First-principles data

amorphous InGaZnO4 of low density (5.53 g/cm³), O atom (bonded to 1 Ga and 3 Zn; 3.64 Å from the defect) at an O vacancy holding two H (charge +2; as one H on metal and a hydroxyl; the missing O was bonded to 1 Ga and 2 Zn; nearest metals Ga at 2.1 Å, Zn at 2.2 Å, Zn at 2.5 Å, Zn at 3.3 Å and Ga at 3.9 Å) by HSE06 on r²SCAN geometries (remark: such values missed their lab check; a learned potential made the glass) -> electric quadrupole coupling constant C_Q of the O-17 nucleus 2.09 MHz